Simulation summary

transition-state theory on r²SCAN+rVV10 run on amorphous Si4O5N2, reaction Si-N + HBr → Si-Br + H-N of one molecule with one Si-N bond, at one 1.75 Å bond picked for a low product, with the attacked Si bonded to 2 O and 2 N, and the leaving N to 3 Si at angles of 88° and 137° to the bond (remark: not checked against measurements; a learned potential made the glass; no tunnelling or back reaction) finished: pre-exponential factor including the ZPE term at 900 °C (log10 of the value in s⁻¹) = 12.9
DD-PBE0 on HSE06 geometries run on monoclinic ZrO2 in No. 14, defect pair of C incorporated on the O sublattice and Si incorporated on the Zr sublattice, charge +1, spin 1/2, on the O site with 4 Zr at a mean 2.21 Å, about C1 symmetry, nucleus: C with 1 O at 1.43 Å, 1 Si at 1.86 Å and 2 Zr at 2.38 to 2.79 Å, part of the defect and with the most spin (remark: this charge is never the stable one) finished: isotropic HFCC for ¹³C = 96.9 MHz, dipolar ¹³C hyperfine coupling constant T (A∥ = a_iso + 2T) = 67.2 MHz, atomic spin population (Voronoi partitioning) = 0.720 electrons
r2SCAN meta-GGA run on amorphous In-Ga-Zn oxide (In:Ga:Zn = 1:2:1), O atom (bonded to 3 In and 1 Ga; 3.75 Å from the defect) at an O vacancy (charge +2; the missing O was bonded to 1 In, 2 Ga and 1 Zn; nearest metals In at 2.2 Å, Ga at 2.3 Å, Ga at 2.3 Å, Zn at 2.4 Å and Ga at 3.2 Å) (remark: such values missed their lab check; a learned potential made the glass; includes a lasting rearrangement of the glass; the sign means little, as η is near 1) finished: ¹⁷O quadrupole coupling constant (C_Q) = 2.83 MHz, quadrupolar asymmetry = 0.98
harmonic transition-state theory on optB88-vdW//rev-vdW-DF2 run on the reaction HCOOH* → CHOH* + O* on Mo(110) precovered with 2.7 CH2CHCH2 per nm², 1.12 nm² cell (remark: the same calculation in rev-vdW-DF2 missed its lab check on clean surfaces' barriers; any barrier to entering the layer is left out) finished: common logarithm of the reaction probability per surface collision from the gas phase at 300 °C, layer blocking not included = 0.0
r²SCAN+rVV10 run on α-SiO2 (cristobalite) (101) functionalized with 4.9 NH2 groups per nm², etch step (*O)3Si(NH2) + HF(g) → (*O)3SiF + NH3(g) (HF replacing NH2), 1.63 nm² surface cell (remark: not checked against measurements; the surface is metastable, as it has a lower form) finished: adsorption energy ΔE_ads of the unreacted species (more negative = more strongly bound) = -0.70 eV, net energy change from isolated reactants to isolated products = -0.71 eV, ΔE_rxn (separated reactants → separated products, best site found) = -0.85 eV, adsorbed product complex energy with respect to the isolated reactants = -1.08 eV, desorption energy E_des of the volatile product = 0.37 eV
DFT-LDA run on a bilayer of GaSe-type GaInS2 (S-Ga-In-S from the bottom) on PtSe2 sliding from AbC AccA to AbC BaaB stacking, sites lettered from the bottom, anions in capitals, strained to a common lattice (remark: not checked against measurements) finished: lattice const. = 3.669 Å, change in the electrostatic potential discontinuity, top-side minus bottom-side vacuum = -133.2 mV, out-of-plane 2D switchable polarisation (magnitude of ΔPz/2) = 0.590 pC/m, sliding barrier out of AbC BaaB stacking = 23.33 meV per unit cell, sliding barrier per area (out of AbC BaaB stacking) = 2.001 meV/Å², per-cell sliding energy barrier out of AbC AccA stacking = 22.09 meV per unit cell
r²SCAN molecular dynamics run on reconstructed bare monoclinic HfO2(001) with O then replaced by S at 0.9 per nm², recoil ejection of HfS from the surface, E_kick = 21.61 eV away from the surface along its normal, on HfS as a whole incl. bridging ligands, single run, 5 Hf-O and 2 S-Hf anchoring bonds, Hf 0.88 Å below the topmost atom, 1.06 nm² cell, 0 K, fragment tracked as kicked atoms with attached ligands, dissociated ones removed finished: out-of-plane kinetic energy of the departing fragment at 13.28 fs = 19.38 eV, out-of-plane kinetic energy of the departing fragment at 24.08 fs = 16.80 eV, out-of-plane kinetic energy of the departing fragment at 37.79 fs = 13.94 eV, out-of-plane kinetic energy of the departing fragment at 52.39 fs = 11.42 eV, out-of-plane kinetic energy of the departing fragment at 68.07 fs = 8.81 eV, out-of-plane kinetic energy of the departing fragment at 88.67 fs = 4.85 eV
PBE0-D3(BJ) on r²SCAN+rVV10 geometries run on hydrogenated a-SiC containing 42 atom % H (Si40C44H60 supercell), reaction Si-H + HBr → Si-Br + H2 of one molecule with one Si-H bond, one site selected for low final-state energy, d(Si–H) = 1.49 Å, attacked Si with 1 H and 3 C neighbors, leaving H with 1 Si (remark: barely checked against measurements; the glass is a bond-switching model; probably about 0.2 eV too low, to judge by coupled cluster on molecules) finished: energy of the activated complex relative to the free gas and the bare glass = 0.59 eV, transition-state energy above the molecule's lowest state beside the bond = 0.47 eV
r2SCAN meta-GGA run on added Si atom in a-Cu50Zr50, seeded in the largest open-volume sites and relaxed, site-averaged (remark: a learned potential made the glass) finished: net Bader charge on Si at the saddle point of the lowest-barrier jump = -1.25 e, volume of the Bader basin of Si at the easiest hop's saddle = 20.7 Å^3, magnetic moment of Si at the saddle point of the jump with the lowest migration barrier = 0 μB, nearest-neighbor distance of Si at the saddle point of the lowest-barrier hop = 2.34 Å
harmonic transition-state theory on optB88-vdW//rev-vdW-DF2 run on surface dissociation step CH3CCH2* + * → CH2CCH2* + H* on Hf/N-terminated HfN(100) (remark: the same calculation in rev-vdW-DF2 missed its lab check on barriers) finished: log10 kf(200 °C) in s⁻¹ = 4.4, log10 kf(300 °C) in s⁻¹ = 5.7, log10 kf(400 °C) in s⁻¹ = 6.7, log10 of the backward rate constant in site⁻¹ s⁻¹ at 300 °C and unit coverages = 3.2
dielectric-dependent r²SCAN hybrid on r²SCAN geometries run on Ge in No. 227, lithium interstitial at the Lomer edge dislocation, Burgers vector 1/2⟨110⟩, line along ⟨110⟩, glide plane (001), core structure: 5/7 ring, one defect per 16.1 Å of line (remark: the same calculation in r2SCAN missed its lab check in Si; an electronic state is unsure; the crystal between the cell's cores is strongly sheared) finished: dislocation binding energy of the defect with charge +1, positive if attractive = 0.34 eV
RPBE run on Ti diffusion along the (11-24)[1-100] symmetric tilt grain boundary in hcp Ru (remark: the same calculation in r2SCAN missed its lab check) finished: migration barrier of the Ti_Ru–V_Ru complex in the [1-100] direction = 2.10 eV, migration barrier of the Ti_Ru–V_Ru complex in the [22-4-3] direction = 2.13 eV, Ti interstitial/interstitialcy migration energy, [1-100] direction = 1.71 eV, Ti interstitial/interstitialcy migration energy, [22-4-3] direction = 1.56 eV
r2SCAN meta-GGA run on Mn_Ni at the CSL interface between NiAl(110) and bcc Ta(110), 0.70 nm² of interface per solute atom, supercell with 2:3 surface cells, rotation angle 0°, in-plane strains in Ta of 0.1% and 0.1% (remark: not checked against measurements; an idealized interface, with no sites tried inside the Ta) finished: minimum segregation energy over all sites, relative to a substitutional site in bulk NiAl (negative if bound) = -0.45 eV
PBEsol ΔSCF on r²SCAN+rVV10 geometries run on bare β-Si3N4 (0001) surface, F atom (in F3W; bonded to W, and to Si of the surface) of the adsorbed product of the step WF5* → WF4* + F* (earlier: WF6 dissociates at its bond to F), adsorbed at a surface density of 0.67 × 10¹⁴ per cm² (remark: not checked against measurements; the surface is metastable, as it has a lower form; the product may have lower forms) finished: F 1s XPS chemical shift referenced to the F atom bonded to W in the free WF6 molecule = -1.20 eV
HSE06 on r²SCAN geometries run on non-crystalline In-Ga oxide of metal composition In:Ga = 1:5, O atom (bonded to 1 In and 2 Ga; 3.13 Å from the defect) at an O vacancy holding one H (charge -1; as H on metal; the missing O was bonded to 1 In and 2 Ga; nearest metals Ga at 1.3 Å, Ga at 2.0 Å, In at 2.2 Å, Ga at 3.5 Å and Ga at 3.6 Å) (remark: such values missed their lab check; a learned potential made the glass; metals trap two of the electrons, and in HSE06 such forms are almost never as stable as charge +1) finished: ¹⁷O quadrupole coupling constant (C_Q) = 6.41 MHz
PBEsol on HSE06 geometries run on zincblende InP in No. 216, defect pair of N incorporated on the P sublattice and an In vacancy defect, charge -2, spin 1/2, about Cs symmetry, nucleus: N with 3 In at 2.11 to 2.12 Å, part of the defect, 4.65 Å from the atom with the most spin finished: isotropic hyperfine parameter A_iso of ¹⁴N = 0.71 MHz, ¹⁴N anisotropic hyperfine constant b (A∥ = a + 2b) = 1.02 MHz, quadrupolar coupling constant CQ for nitrogen-14 = -3.23 MHz, atomic spin population (Voronoi partitioning) = 0.023 electrons
ωB97M-V/C-PCM//B3LYP-D4 run on low-k OSG Si-C scission by 2 HF (aqueous, cluster model Si(OSiH3)2(OH)-CH3), associative reaction path, 1 M etchant as a preformed complex, 3 added explicit waters (remark: this method missed its lab check) finished: relative Gibbs energy of the pre-reactive complex (25 °C, separated reactants as zero) = 36.4 kJ mol⁻¹, ΔG‡(TS1) vs. separated reactants (Si–F formation + H transfer, 25 °C) = 84.5 kJ mol⁻¹, free energy ΔG of the reaction intermediate referenced to infinitely separated reactants (adduct, 25 °C) = 69.4 kJ mol⁻¹, Gibbs free energy of TS2 (Si–C bond cleavage with 2 H transfers) relative to the separated reactants at 25 °C = 184.2 kJ mol⁻¹, G_rel of the product complex (25 °C, reference: infinitely separated reactants) = -79.2 kJ mol⁻¹
rev-vdW-DF2 run on Ru(acac)2(CO)2 adsorbed on Al-terminated RuAl(100) precovered with 4.3 C2H5 per nm², 1.61 nm² cell, acac: acetylacetonate (remark: this method missed its lab check on clean surfaces; it binds differently on the clean surface) finished: shift in adsorption energy vs. the clean surface (positive if weaker) = 2.89 eV
RPBE//r²SCAN+rVV10 run on bare Ir(111) surface, reaction Hf(NMe2)4 → Hf(NMe2)3* + NMe2* (dissociative adsorption), 1.02 nm² surface cell (remark: r2SCAN+rVV10 missed its lab check on barriers; a higher saddle may lie on the way; crowded by its periodic images; the saddle covers only a later part of the step; the saddle covers only part of the step) finished: Ea,rev = 0.24 eV
PBEsol ΔSCF on HSE06 geometries run on a-HfO2 on a-In2O3, O atom (bonded to 2 In at 2.11 to 2.16 Å and 2 Hf at 2.20 to 2.25 Å; 2.4 Å from the defect's centre; 0.2 Å into the amorphous In2O3 from the interface) at an O vacancy (charge 0; 1.3 Å into the amorphous In2O3 from the interface) in a stack (remark: atoms' shifts narrowly missed their lab check; one small model of the interface) finished: O 1s BE shift (reference: mean peak position inside the amorphous In2O3, defect absent) = 0.50 eV, initial-state component of the O 1s binding-energy shift, referenced to the average peak position inside the pristine a-In2O3 = 0.37 eV, total minus initial-state O 1s BE shift, both measured from the mean line inside the amorphous In2O3 with the defect absent = 0.13 eV
r²SCAN ΔSCF on r²SCAN+rVV10 geometries run on bare w-ZnO(10-10), surface O atom (bonded to 2 Zn, and to Si of the adsorbate; level with the adsorbate-free surface's top heavy atom) beside reacted Si2H6 (split into H4Si2 (on O and Zn) and 2 × H (on Zn)), adsorbed at a surface density of 0.75 × 10¹⁴ per cm² (remark: its lab check passed, but had no case like this; other products may be lower) finished: O 1s core-level binding energy (CLBE, from the surface's pre-adsorption vacuum level, aligned to one measured peak) = 536.62 eV, O 1s relative binding energy (substrate line set to zero) = 1.15 eV, initial-state contribution to the substrate-referenced oxygen 1s binding-energy shift = 0.67 eV, relaxation contribution to the O 1s chemical shift with respect to the substrate peak = 0.48 eV
r2SCAN meta-GGA run on non-crystalline Ga-Zn oxide of metal composition Ga:Zn = 1:5, Zn atom (bonded to 4 O; 2.57 Å from the defect) at an O vacancy (charge +2; the missing O was bonded to 4 Zn; nearest metals Zn at 2.3 Å, Zn at 2.4 Å, Zn at 2.6 Å, Zn at 3.3 Å and Zn at 3.4 Å) (remark: such values missed their lab check; a learned potential made the glass) finished: ⁶⁷Zn NQCC (C_Q) = 35.1 MHz, quadrupolar asymmetry = 0.49
r²SCAN+rVV10 run on H-covered 4H-SiC(0001) with one adatom bound to each topmost Si, etch step (*C)2Si(OH)2 + H2O(g) → (*C)Si(OH)3 + *CH (H2O breaking the Si-C back bond; once the site has reacted with 1 H2O), 0.98 nm² surface cell (remark: on the hexagonally stacked one of this polytype's two terraces; charges from the smooth valence density) finished: sum of the Bader charges of the atoms from the gas phase at the TS = -0.07 e, q_Bader summed over the atoms from the gas (adsorbed product state) = -0.75 e
TASK run on an N dangling bond (backed by two Si) near the interface of Si3N4 on Si(001), 3.1 Å into the amorphous Si3N4 from interface 1 (remark: one site in one model; one charge is only metastable; the glass itself may hold the carrier; the same calculation in HSE06 missed its lab check) finished: energy of the 0/-1 charge transition level above the valence-band maximum of silicon = -0.73 eV